{"compound": "amorphous SiO2 with a methylated surface, used as a model of SiOCH, having 2.8 Si-CH3 and 1.4 OH per square nanometer", "system": "butylamine adsorbed, 10 Pa gas pressure, 1.45 nm² cell", "method": "transition-state theory on HSE06-D3(BJ)//r2SCAN+rVV10", "remark": "not checked against measurements; one patch of a glass that a learned potential made; the slab may have a lower form", "log10(equilibrium coverage) of the molecularly adsorbed species at 250 °C, as a fraction of sites and with reactions neglected": -3.6}